Computed values

crystal  symmetry  case  method  remark  result
rutile germania  #136  Si–vacancy complex (Si_Ge–V_Ge)  HSE06  Si_Ge–v_Ge(-4) may not be converged; Si_Ge–v_Ge can rearrange into a lower defect  transition level ε(3-/4-) measured from the VBM 2.12 eV; transition level ε(3-/4-) measured down from the CBM 1.62 eV
CoPd3  P4/mmm  (100) surface, ending in half a plane of Pd over CoPd  r2SCAN  -  γ_surf 1.78 J/m^2
Te₂O₃F₂  #2  Al dopant on a Te site, site 2i at 0.12 0.4 0.22  r2SCAN+rVV10 with HSE06 band edges  further charges may be stable  unpaired electron number in the q = 0 state 1; unpaired electron number in the q = -1 state 0.00
alpha-quartz silica  #154  C–H complex (C_O–Hᵢ)  HSE06  -  binding energy for Fermi level at the valence band maximum (positive = bound) -2.92 eV; binding energy for Fermi level in the middle of the gap (positive = bound) 3.30 eV; binding energy for Fermi level at the conduction band minimum (positive = bound) -0.29 eV; binding energy for neutral defects (positive = bound) 4.98 eV
PrNi  #63  (1 1 0) slab, terminated by Pr over Ni  r2SCAN  -  workfunction 2.27 eV
malayaite (CaSnSiO₅)  -  (1 1 2̄) slab, terminated by O over O and O  r2SCAN  -  energy of occupied surface states above the valence band maximum 1.23 eV; energy of the lowest unoccupied surface state below the CBM 0.38 eV; direction-averaged surface stress (tensile positive) 1.0 N/m
bismuth arsenate (BiAsO₄)  #88  (1 1 0) slab, terminated by 2 O over BiAs, from the bulk band edges  HSE06  -  ionization energy 8.06 eV
AgInS2  Pna21  Ni on In's site  HSE06  -  transition level ε(0/-) measured from the VBM 0.37 eV; transition level ε(0/-) measured down from the CBM 1.23 eV
SrCu₂GeSe₄  #40  H in an interstitial position  r2SCAN with HSE06 band edges  -  transition level ε(+/-) measured from the VBM 0.86 eV; transition level ε(+/-) measured down from the CBM 0.84 eV
ordered Mg₀.₂Zn₀.₈Se  #156  (101̄0) slab, terminated by Zn₅Se₅ over Mg₂Zn₃Se₅, from the bulk band edges  r2SCAN  -  ionization energy 6.17 eV
cubic gallium arsenide  -  As–Zn complex (As_Ga–Zn_Ga)  HSE06  shallow levels aren't counted  highest thermodynamically stable charge state 1 e; lowest stable q -1 e
ordered ZnTe₀.₅Se₀.₅  #8  (0 1 0) slab, terminated by Zn₂TeSe over Zn₂TeSe, from the bulk band edges  r2SCAN+rVV10  -  ionization energy 5.50 eV
La₄ZnIn₃  #123  (1 0 0) slab, terminated by 4 La over ZnIn₃  r2SCAN  -  workfunction 2.90 eV
beryllium carbide (Be₂C)  #225  Li in an interstitial position  r2SCAN with HSE06 band edges  -  transition level ε(+/0) measured from the VBM 1.89 eV; transition level ε(+/0) measured down from the CBM 0.02 eV
AlV₃O₉  #15  self-localized electron  r2SCAN  -  trapping energy 0.41 eV; trap level below the conduction band edge 1.01 eV; structural distortion energy ΔE_dist 0.60 eV
lutetium molybdate (Lu₂Mo₃O₁₂)  #60  Mo self-interstitial  r2SCAN with HSE06 band edges  -  unpaired electron number in the q = +5 state 1; unpaired electron number in the q = +4 state 0.00; unpaired electron number in the q = +3 state 1; unpaired electron number in the q = +2 state 2; unpaired electron number in the q = +1 state 3; unpaired electron number in the q = 0 state 2
BaCaMgAsP  #36  K dopant on a Ba site, in the growth that favours it most  r2SCAN+rVV10 with HSE06 band edges  -  ΔEf(q = 0) with the Fermi energy at the VBM 0.86 eV; ΔEf(q = -1) with the Fermi energy at the VBM 0.89 eV
Ga₂AlVO₆  #15  (1 0 0) slab, terminated by Ga over O  r2SCAN+U  -  outward displacement of the outermost Ga atoms relative to the slab centre -0.64 Å
Sr₂RhTaO₆  #87  Ta antisite on the Rh site  r2SCAN with HSE06 band edges  further charges may be stable  unpaired electron number in the q = +2 state 0.00; unpaired electron number in the q = +1 state 1
V₃SCl₇  #8  -  r2SCAN+U+rVV10  -  V–S nearest-neighbor distance 2.33 Å; V–Cl nearest-neighbor distance 2.36 Å
ScWN₃  #11  N antisite on the W site  r2SCAN with HSE06 band edges  -  unpaired electron number in the q = +3 state 0.00; unpaired electron number in the q = +1 state 0.00; unpaired electron number in the q = 0 state 1; unpaired electron number in the q = -1 state 0.00
GeSiSe₃  #12  Ge antisite on the Si site  r2SCAN+rVV10 with HSE06 band edges  -  transition level ε(0/2-) measured from the VBM 1.11 eV; transition level ε(0/2-) measured down from the CBM 0.43 eV
In₄Sb₃Se  #121  (1 0 1) slab, terminated by Se over In and, on the other side, terminated by In over Sb and In  r2SCAN+rVV10  -  averaged surface energy E_surf 0.40 J/m^2; half the trace of the mean surface stress tensor (tensile positive) 1.3 N/m
Sr5Ti2N6  C2/c  interstitial N, in the growth that favours it most  r2SCAN with HSE06 band edges  -  formation energy with the Fermi level at midgap 1.32 eV